At the DFT (r2SCAN) level, a Ga atom (bonded to 4 O; 3.77 Å from the defect) at interstitial H (charge -1; as a hydroxyl; nearest metals Ga at 2.4 Å, Ga at 2.7 Å, In at 2.7 Å, Ga at 2.9 Å and Ga at 3.6 Å) in amorphous In-Ga oxide (In:Ga = 1:5) (remark: not checked against measurements; a learned potential made the glass; metals trap two of the electrons, and in HSE06 such forms are almost never as stable as charge +1; includes a lasting rearrangement of the glass; without the cell's charged background, about 0.2 eV higher per unit of positive charge; with the core hole its sign may differ) shows a Ga 1s BE shift (initial state only) vs. mean Ga BE of the defect-free film of 0.59 eV and a Ga 1s BE shift (initial state only, same atom, defective minus pristine) of 0.23 eV.

According to r2SCAN+rVV10, one Ru atom on free-standing graphene with a single C vacancy, at 2% biaxial tension (remark: not checked against measurements; leaving the opening costs more) has an activation energy for penetration of the sheet from the site where it lands of 3.07 eV.

At the r2SCAN + spin-orbit coupling level, LaMgGa (#189) (r2SCAN-optimized geometry) shows an average carrier speed at the Fermi level of 3.12 ×10⁵ m/s.

According to DFT (r2SCAN), an O atom (bonded to 1 In, 1 Ga and 1 Zn; 3.18 Å from the defect) at interstitial H (charge +1; as a hydroxyl; nearest metals Zn at 2.5 Å, Ga at 2.6 Å, In at 2.6 Å, Zn at 2.9 Å and In at 3.1 Å) in non-crystalline InGaZnO4 formed by cooling at 270 kelvin per picosecond (remark: such values missed their lab check; a learned potential made the glass) has a ¹⁷O quadrupole coupling constant (C_Q) of 5.20 MHz and a ηQ of 0.24.

According to LAK on r2SCAN geometries, an O atom (bonded to 2 In and 1 Ga; 2.69 Å from the defect) at an O vacancy holding one H (charge -1; as H on metal; the missing O was bonded to 3 In and 1 Ga; nearest metals Ga at 1.6 Å, In at 2.3 Å, In at 2.6 Å, In at 3.0 Å and In at 3.6 Å) in amorphous In-Ga-O with In:Ga = 3:1 (remark: such values missed their lab check; a learned potential made the glass; it may ionize in a larger cell; metals trap two of the electrons, and in HSE06 such forms are almost never as stable as charge +1) has a ¹⁷O quadrupole coupling constant (C_Q) of 4.92 MHz.

According to r2SCAN ΔSCF on r2SCAN+rVV10 geometries, a surface Ni atom (bonded to 6 Al and 4 Ni, and to Al of the adsorbate; 0.2 Å below the adsorbate-free surface's top heavy atom) beside intact adsorbed AlMe2(OiPr) on clean NiAl(110) (coverage 1.08 × 10¹⁴ cm⁻²) (remark: its lab check passed, but had no case like this) has a Ni 2p3/2 core-level binding energy (CLBE, Fermi-level reference, aligned to one measured peak) of 852.90 eV, a nickel 2p3/2 core-electron binding energy shift (ΔCEBE) from the same level in the substrate of 0.03 eV, a Ni 2p3/2 core-level shift excluding final-state screening, relative to the same line of the substrate of -0.01 eV and a final-state component of the Ni 2p3/2 CLS (referenced to the substrate line) of 0.04 eV.

According to harmonic transition-state theory on optB88-vdW//rev-vdW-DF2, hydrogen transfer from adsorbed CH3CHCHC to the Si-terminated HfSi(210) surface (b < c < a setting) to form adsorbed CH3CCHC (remark: the same calculation in rev-vdW-DF2 missed its lab check on barriers) has a lg(k_fwd/s⁻¹) at 200 °C of 2.1, a lg(k_fwd/s⁻¹) at 300 °C of 4.0, a lg(k_fwd/s⁻¹) at 400 °C of 5.3 and a log10 of the site-normalized backward rate constant in s⁻¹ at unit coverages, 300 °C of 4.9.

At the a collision-limit estimate on ωB97M-V//PBE0-D3(BJ) level, the gas-phase reaction SnH2(OH2) → SnH2 + H2O (remark: not checked against measurements) shows a log10 of an upper bound on the high-pressure rate constant in s⁻¹ at 200 °C of 10.5, a log10 of an upper bound on the high-pressure rate constant in s⁻¹ at 300 °C of 11.4 and a log10 of an upper bound on the high-pressure rate constant in s⁻¹ at 400 °C of 12.1.

According to B2GP-PLYP-D3(BJ)//ωB97X-D3(BJ), gaseous SiCpF2 (name: (cyclopentadienyl)difluorosilicon) (remark: not checked against measurements) has an IE_v of 8.81 eV, an adiabatic ionization potential with rearrangement of the cation of 6.66 eV, a vertical electron affinity of 1.17 eV, an EA (adiabatic, to the rearranged anion) of 2.17 eV and a vertical detachment energy (VDE) of the structurally rearranged anion of 2.99 eV.

According to r2SCAN + transition-state theory with r2SCAN vibrations, interstitial W in Al5W (P6322) (remark: this method missed its lab check on diffusion in compounds; its lowest form is W on Al's site plus Al interstitial; a lower path may exist; may depend on the cell's size) has a lg D of the defect itself, ⊥ c, 300 °C, D in cm² s⁻¹ of -12.6.

According to r2SCAN+rVV10, one Bi atom on a perfect GaSe monolayer without a substrate (as-landed position, N_sheet = 64 with PBC) has a highest occupied molecular orbital (HOMO) energy with respect to the vacuum on the atom's side of the sheet of -5.26 eV and a LUMO level, with the atom-side vacuum level as zero of -3.55 eV.

At the RPBE level, the MnP-type PtSi(010) / 7.5 F atoms per nm² / MnP-type PtSi(010) junction (listed from the bottom up, close-packed rows parallel) (remark: the same calculation in r2SCAN missed its lab check; an idealized interface; the parted faces rebuild) shows a lowest work of separation over all cuts of 0.34 J/m^2.